{"formula": "gallium(III) antimonide-I", "case": "H substituting for Sb (HSb)", "xc": "DD-RSH-CAM", "remark": "a further charge may be stable", "lowest stable charge [e]": -2}
{"formula": "dried amorphous SiO2, with strained, exposed Si and 1.4 free OH per nm²", "case": "C atom (in C7H5CoO2; bonded to O and Co, and to O of the surface) of reacted CoCp(CO)2 (inserted into a surface Si-O bond), coverage 0.69 per nm²", "xc": "HSE06 ΔSCF on r²SCAN+rVV10 geometries", "remark": "not checked against measurements; one small patch, and a learned potential made the glass; the surface is metastable, as it has a lower form; other products may be lower", "core-level C 1s binding-energy shift (relative to C bonded to O and Co in gaseous CoCp(CO)2) [eV]": 0.57}
{"formula": "β-gallia", "case": "complex formed by C substituting for O and Cl substituting for O (CO–ClO), charge -1, on the O site with 4 Ga at 1.87 to 2.07 Å and the O site with 3 Ga at 1.84 to 1.94 Å", "xc": "DFT (r2SCAN)", "Bader charge of O (mean over 2 atoms 3.8 Å from the defect's centre) [e]": -1.30, "Bader charge of O (mean over 2 atoms 3.9 Å from the defect's centre) [e]": -1.31, "Bader charge of O (one atom 4.4 Å from the defect's centre) [e]": -1.30}
{"formula": "SiCl2N(CH3)2 adsorbed on the (10-12) facet of NbSi2 with Si as the terminating layer", "xc": "rev-vdW-DF2", "remark": "this method missed its lab check", "formation energy (against CH4(g), NH3(g), SiH4(g), HCl(g) and H2(g)) [eV]": -1.88}